Calculated properties

* CuPt-ordered Ga0.5Al0.5As: DFT (r2SCAN) lattice thermal conductivity along the most conductive direction at room temperature (BTE, r2SCAN) 46.25 W/(m·K), average lattice thermal conductivity κL at room temperature without isotope scattering (Boltzmann transport equation, r2SCAN) 44.79 W/(m·K), proportion of heat-carrying phonon scattering due to four-phonon interactions in an r2SCAN BTE calculation at room temperature 10.1 %, κ-weighted median phonon MFP (r2SCAN, BTE, 300 K) 189.8 nm, lattice thermal conductivity along the a axis at room temperature from the Boltzmann transport equation with r2SCAN 46.25 W/(m·K), phonon thermal conductivity along b at room temperature from r²SCAN Boltzmann transport calculations 46.25 W/(m·K); vs experiment: Ga0.5Al0.5As (alloy, F-43m): thermal conductivity = 11 W/(m K) (alloy)
* LaIrCu (space group Pnma), (101) surface: DFT (r2SCAN) E_surf 1.10 J m⁻²
* Ti6C4As (space group P6_3/mmc, #194): DFT (r2SCAN) mass density 5.11 g cm⁻³, energy above the convex hull of competing phases 94 meV per atom, E_coh 6.52 eV atom⁻¹, D(EF) 0.53 per eV per atom
* Sc4As3Se (space group Cmmm): r²SCAN, harmonic softest optical mode frequency at the Γ point (r2SCAN, negative for an unstable mode) 109 1/cm, highest zone-centre mode frequency from r²SCAN, neglecting LO–TO splitting 274 1/cm, min. cell-doubling phonon freq. (r2SCAN, imaginary as negative) 79 1/cm, largest imaginary phonon frequency (r2SCAN, given as negative, 0 if none) 0 1/cm, highest phonon frequency calculated with r2SCAN 274 1/cm, average phonon frequency ⟨ω⟩ calculated with r2SCAN 183 1/cm